First-principles data

## 3C-SiC, Ir atom occupying a Si lattice site, +1 charge state, 1 × 10²⁰ defects per cm³, at 300 K within the relaxation time approximation, excluding scattering by free carriers
PBEsol (partly with r2SCAN force constants) + T-matrix and Boltzmann transport results
remark: the same calculation in r2SCAN missed its lab check on dopants that give free carriers; the defect's scattering is probably a little low; from a small supercell, whose images affect the defect strongly
upper cutoff frequency for 50% of the cumulative phonon thermal conductivity: 6.3 THz
mean free path below which phonons carry 50% of the heat: 93 nm

## cubic C (space group #227), B in an interstitial position, neutral charge state, 1 unpaired electron, defect concentration 1 × 10²⁰ cm⁻³, T = 300 K, RTA
HSE06 (partly with r2SCAN force constants) + T-matrix and Boltzmann transport results
remark: the same calculation in r2SCAN missed its lab check; leaves out scattering by the defect's spin or reorientation; from a small supercell, whose images affect the defect strongly
upper cutoff frequency for 50% of the cumulative phonon thermal conductivity: 4.9 THz
mean free path below which phonons carry 50% of the heat: 2400 nm

## diamond cubic Si (space group #227), Mg in an interstitial position, +2 charge state, 1 × 10²⁰ defects per cm³, at 300 K within the relaxation time approximation, excluding scattering by free carriers
HSE06 (partly with r2SCAN force constants) + T-matrix and Boltzmann transport results
remark: the same calculation in r2SCAN missed its lab check on dopants that give free carriers
upper cutoff frequency for 50% of the cumulative phonon thermal conductivity: 1.9 THz
mean free path below which phonons carry 50% of the heat: 1300 nm

## wurtzite AlN, Li in an interstitial position, +1 charge state, 1 × 10²⁰ defects per cm³, at 300 K within the relaxation time approximation, excluding scattering by free carriers
PBEsol (partly with r2SCAN force constants) + T-matrix and Boltzmann transport results
remark: the same calculation in r2SCAN missed its lab check on dopants that give free carriers; the defect's scattering is probably a little low
upper cutoff frequency for 50% of the cumulative phonon thermal conductivity: 4.0 THz
mean free path below which phonons carry 50% of the heat: 450 nm